Within HSE06+D3, Ca2Si (space group P-3m1) is found to have a density of 2.21 g/cm³ and an energy above competing phases of 346 meV/atom. In experiments on Ca2Si (Pnma), the density is 2.12 g/cm³ (X-ray).

SnCl2·H2O (space group Pnma) was studied in r2SCAN meta-GGA, where its net magnetic moment equals 0.00 μB per atom.

Within DD-r²SCANH with spin-orbit coupling, PaLuO4 (space group I41/amd) is found to have a calculated band gap of 4.75 eV.

SnCa2Se4 (space group Cmmm) was studied in HSE06 hybrid DFT, where its calculated least direct gap equals 1.19 eV.

Within HSE06 hybrid DFT, cubic perovskite thallium cadmium trifluoride is found to have a formation energy of -2.11 eV per atom.

Within r²SCAN+rVV10, harmonic, rock-salt yttrium monotelluride (space group Fm-3m) is found to have a lowest optical phonon at Γ (negative if imaginary) by r2SCAN of 174 cm⁻¹, a highest phonon at Γ without the LO shift by r2SCAN of 174 cm⁻¹, a lowest phonon among the waves that double the cell (negative if imaginary) by r2SCAN of 10 cm⁻¹, a most imaginary phonon (negative, or 0 if there is none) by r2SCAN of 0 cm⁻¹, a top of the phonon spectrum by r2SCAN of 176 cm⁻¹ and a mean phonon frequency by r2SCAN of 110 cm⁻¹.

LaTlS2 (space group R-3m) (element: Tl) was studied in r²SCAN+rVV10, harmonic, where its frequency of the lowest optical phonon at the zone's centre by r2SCAN with dispersion forces (negative if imaginary) equals 45 cm⁻¹, its highest phonon at Γ without the LO shift by r2SCAN equals 246 cm⁻¹, its lowest phonon among the waves that double the cell (negative if imaginary) by r2SCAN equals 31 cm⁻¹, its most imaginary phonon (negative, or 0 if there is none) by r2SCAN equals 0 cm⁻¹, its top of the phonon spectrum by r2SCAN equals 277 cm⁻¹ and its mean phonon frequency by r2SCAN equals 133 cm⁻¹.

Within HSE06+D3, HgHSO4 (space group P21/c) is found to have a formation energy of -1.11 eV per atom.

SnTiBa2O6 (space group Fm-3m) (temperature: 600, bands: hse06, doping: 21) was studied in Boltzmann transport with scattering in proportion to the density of states (r²SCAN's bands fitted to HSE06's, with spin-orbit coupling), where its Seebeck coefficient with 10²¹ electrons per cm³ at 600 K, with scattering in proportion to the density of states equals -47 μV/K and its Seebeck coefficient with 10²¹ holes per cm³ at 600 K, with scattering in proportion to the density of states equals 181 μV/K.

Within GGA-PBEsol, RuCoBaAs2 (space group I-4m2) is found to have a resistivity at 300 K of a square wire 8 nm wide of 55.1 μΩ cm.

Within r2SCAN meta-GGA, foordite tin niobate is found to have a density of 5.67 g/cm³, an energy above competing phases of -29 meV/atom and a cohesive energy of 6.27 eV/atom.

CdSb2S3I2 (space group C2/m) was studied in r²SCAN+rVV10, where its holes' distance to the next band at their edge equals 0.27 eV, its electrons' least distance to the next band, among the states near their edge equals 0.36 eV, its holes' least distance to the next band, among the states near their edge equals 0.04 eV and its mean hole mass within the layers equals 0.54 mₑ.

Bi3Ti3KTe (space group Fmmm) was studied in r2SCAN meta-GGA, where its ratio of the middle to the lowest plasma frequency equals 8.6.

Li6B3Sb (space group C2/m) was studied in r2SCAN meta-GGA, where its calculated band gap equals 0.00 eV.

mercury(I) tungstate (space group P2/c) was studied in r²SCAN+rVV10, where its volume equals 18.7 Å³ per atom.

Within r2SCAN meta-GGA, Mg5Ca2Si4 (space group Immm) is found to have a net magnetic moment of 0.00 μB per atom.

Hg2Ba (space group P6/mmm) was studied in r2SCAN meta-GGA, where its density equals 9.24 g/cm³, its energy above competing phases equals -47 meV/atom, its cohesive energy equals 1.57 eV/atom and its states at Fermi level equals 0.83 per eV per atom.

Li6O5PBr (space group F-43m) was studied in r2SCAN meta-GGA, where its formation energy equals -2.32 eV per atom.

Within HSE06 hybrid DFT, TaHS2 (space group P63/mmc) is found to have a calculated least direct gap of 2.87 eV.

Within r²SCAN+D4, Te2O3F2 (space group Pmn21) is found to have a lowest optical vibration at Γ of 18 cm⁻¹, a highest vibration at Γ, with the longitudinal shift of 818 cm⁻¹ and a least principal static permittivity of 7.37.

Rh2Ru2NdB4 (space group P-4) was studied in r²SCAN+rVV10, where its formation energy equals -0.58 eV per atom.

Within r2SCAN meta-GGA, NbBaO2N (space group P31) is found to have a volume of 14.2 Å³ per atom.

Within r2SCAN meta-GGA, WTi (space group Fd-3m) is found to have a formation energy of -0.02 eV per atom.

MoTi4C5 (space group R-3m) was studied in r2SCAN meta-GGA, where its calculated band gap equals 0.00 eV.

RhCaGe2 (space group Cmcm) was studied in PBEsol with the coupling to phonons, where its Sommerfeld coefficient γ equals 7.78 mJ/(mol K²).

RbPH2 (space group P21/m) was studied in HSE06 hybrid DFT, where its net magnetic moment equals 0.00 μB per atom.

rhombohedral potassium iodate was studied in HSE06 hybrid DFT, where its net magnetic moment equals 0.00 μB per atom.

Within r²SCAN+rVV10, from the optical spectrum, Y2BiThO4 (space group P4/mmm) is found to have a plasma energy of the free electrons of 3.97 eV.

Zn5MgO6 (space group P3m1) was studied in r2SCAN meta-GGA, where its net magnetic moment equals 0.00 μB per atom.

Ga2NaGe2 (space group P-3m1) was studied in GGA-PBE, where its net magnetic moment equals 0.00 μB per atom.

GeNF (space group Pca21) was studied in r²SCAN+D4, where its density equals 4.66 g/cm³ and its energy above competing phases equals -12 meV/atom.

CsZn2AsH2 (space group P-3m1) was studied in r²SCAN+rVV10 with independent particles and r²SCAN+rVV10's gap, where absorption reaches 1 per μm (remark: by direct transitions alone, 0.25 eV above the indirect gap), where its photon energy at which absorption reaches 1 per μm equals 1.49 eV.